First-principles data

Q: What does r²SCAN on r²SCAN+rVV10 geometries give for a P atom (bonded to 3 Cl, and to Ir of the surface) of intact adsorbed PCl3 on pristine iridium (111) substrate (θ = 0.98 nm⁻²) (remark: at best metastable, as a reacted form is lower)?
A: The Bader charge of P (ground state) is 1.77 e, the Bader charge of P (with the core hole, counting its charge) is 0.74 e and the adsorbate's gain of Bader electrons with the core hole (which overstates the charge transfer) is 1.07.

Q: What does RPBE ΔSCF on r²SCAN+rVV10 geometries give for a C atom (in C5H4; bonded to 2 C, and to 2 Cu of the surface) of the adsorbed product of the step C5H5* → C5H4* + H* (earlier: Cp is adsorbed alone) on pristine copper (111) substrate (θ = 1.14 nm⁻²) (remark: not checked against measurements; the product may have lower forms)?
A: The core-level C 1s binding-energy shift (relative to C bonded to H and 2 C in gaseous CpH, C-C 1.35 to 1.46 Å, after adding the adsorbate-free surface's work function) is -2.48 eV.

Task: estimate the r²SCAN ΔSCF on r²SCAN+rVV10 geometries result for a surface O atom (bonded to H and Zn, and to Si of the adsorbate; donating an H bond to O; 0.6 Å above the adsorbate-free surface's top heavy atom) beside intact adsorbed trisilylamine on hydroxyl-terminated wurtzite ZnO(0001) with bridging OH at a surface density of 5.6 nm⁻² (θ = 0.92 nm⁻²) (remark: its lab check passed, but had no case like this; the slab has an unscreened polarization field; at best metastable, as a reacted form is lower; a bond of the surface opens).
Answer: final-state (screening) part of the O 1s shift (relative to the substrate's own line) 1.12 eV

Task: estimate the LAK ΔSCF on r²SCAN geometries result for a Zn atom (neighbours O at 1.92, 1.94, 2.01 and 2.11 Å; nearest metal Zn at 2.67 Å; 2.46 Å from the defect) at an O vacancy (charge +2; the missing O was bonded to 5 Zn; nearest metals Zn at 2.0 Å, Zn at 2.1 Å, Zn at 2.1 Å, Zn at 2.5 Å and Zn at 2.5 Å) in amorphous In-Zn oxide (In:Zn = 1:2) (remark: not checked against measurements; a learned potential made the glass; includes a lasting rearrangement of the glass; without the cell's charged background, about 0.2 eV higher per unit of positive charge).
Answer: core-level Zn 2p binding-energy shift (relative to its element's mean in the defect-free film) -0.18 eV